formula  symmetry  theory  electron band mass [mₑ]
Cd₄SSe₂Te  P3m1  r²SCAN  0.10
Cs₂SnSe₃  Cmcm  GGA-PBEsol  0.70